Simulation summary

[r2SCAN+rVV10] fluorite-type lutetium dihydride in Fm-3m, #225: density of states within about 0.4 eV of the Fermi level = 0.181 states/eV per atom
[DFT-PBE] TaRuSb in F-43m, neutral Ta interstitial, 24-atom cell (remark: doubtful: the moment doesn't fit the electron count, so bands are partly filled on this k-mesh): net spin moment of the cell = 1.222 μB, largest spin moment on one atom = 0.344 μB
[PET-MAD-S 1.6 (machine-learned potential)] B20 cobalt monosilicide, neutral Si-on-Co antisite defect (Si(Co)), 32-atom supercell, Si-rich conditions: defect formation energy = 2.68 eV
[DFT (LDA)] KNaAu2 in P4/mmm, (110) surface, 8.0 Å film: work function = 3.59 eV
[DFT (LDA)] Mg2TiSnO6 (magnesium titanium tin oxide) in R3, #146, neutral H in an interstitial position (H(i)), supercell of 40 atoms: calculated widest gap near the Fermi level = 2.979 eV, calculated gap between filled and empty levels = 0.000 eV
[DFT-PBE] RhAsI in P3m1, #156, isolated sheet, 3-layer: density of states within about 0.2 eV of the Fermi level = 0.549 states/eV per atom
[rev-vdW-DF2] MoSeTe in P-6m2, #187, neutral Se-on-Te antisite defect (Se(Te)), 24-atom supercell, referenced to the pure elements: defect formation energy = -0.72 eV
[revPBE] PtHgPb4 in I422, (100) surface, 7.6 Å film: density of states within about 0.2 eV of the Fermi level = 0.507 states/eV per atom
[optB88-vdW] alpha-zirconium(0001), 15.4 Å thin film: density of states within about 0.2 eV of the Fermi level = 1.282 states/eV per atom
[DFT-PBE] ordered Mg0.5Zn0.5SnO2 in P4/mmm, #123: calculated band gap = 0.00 eV
[SevenNet-0 (machine-learned potential)] indium gallium zinc oxide in R3m, #160, N-on-O substitution (N(O)) (next to 3 In and 1 Zn), sublattice concentration 1/16: substitution energy = 4.29 eV
[PW91] RuMo3Si8 (ruthenium molybdenum silicide) in Cmmm, #65: density of states within about 0.4 eV of the Fermi level = 0.344 states/eV per atom